trigonal CsPdO6Cl (P312) / DFT (LDA) / volume: 14.6 Å³/atom